HISS predicts that LuVN2 [P63/mmc] (lattice parameters set to LuNbN2 values) (remark: without LO-TO splitting) has a highest zone-center phonon of 677 cm⁻¹.
GGA-PBEsol predicts that HfMoSn [I4mm] (remark: without LO-TO splitting) has a highest zone-center phonon of 200 cm⁻¹.
evGW0@PBEsol predicts that LiMgZrAu [F-43m] has a calculated smallest direct gap of 0.708 eV.
rVV10 gives In3GaTe2SeS [Cm] a volume of 32.4 Å³ per atom.